Computed values

Formula  Symmetry  Case  Method  Remark  Result
CdMgP$_4$Sn$_2$  I-4, tetragonal  -  BEEF-vdW  -  mean atomic volume 26.1 Å³/atom
CGe$_4$  R3m, rhombohedral  -  PBEsol  -  N(E) within ~0.2 eV of E$_F$ 0.145 states/eV per atom
CsH$_2$I$_4$Na  I422, tetragonal  -  vdW-DF-cx  -  m$_e$* 0.35 m0
KCdP  P63/mmc  -  vdW-DF3-opt1  -  bulk modulus B 34 GPa
Pt$_2$Ta  Immm, orthorhombic  -  r²SCAN  -  ΔH$_f$ -0.80 eV per atom
Mg$_2$PbS$_4$Sn  P2/m, monoclinic  -  HSE06  doubtful  m$_e$* 0.31 m0
Mg$_2$STe$_3$Zn$_2$  Pmm2, orthorhombic  -  r²SCAN  -  mean atomic volume 28.4 Å³/atom
CuGa$_2$PSe$_2$  I-4m2, tetragonal  -  HSE06  -  m$_e$* 0.12 m0
HgNaPS$_4$  I-4, tetragonal  -  r2SCAN+SOC  -  calculated minimum direct band gap 2.910 eV
Mg3Sc3Zn2Al  P-62m  on the lattice of Mg3Y3Zn2Al  r²SCAN  -  room-temperature resistivity 47.4 μΩ-cm
FeIr$_2$Mg$_3$  P4/mmm, tetragonal  -  MACE-MPA-0 (machine-learned potential)  not the ground state  ΔH$_f$ -0.10 eV per atom
A15 Nb$_3$Si  Pm-3n, cubic  uniaxial [110] strain of +0.5%  r²SCAN  -  N(E) within ~0.2 eV of E$_F$ 1.294 states/eV per atom; elastic strain energy 0.256 meV atom⁻¹; tension-positive uniaxial stress 0.984 GPa